Simulation summary

| Formula | Case | Method | Remark | ΔE relative to the O-site average, q = +1 [eV] |
|---|---|---|---|---|
| hydrogen interstitial in low-density a-InGaZnO4 with a density of 5.24 g cm⁻³ | mean over O[3In+1Ga] environments | r2SCAN | a learned potential made the glass; not checked against measurements | 0.26 |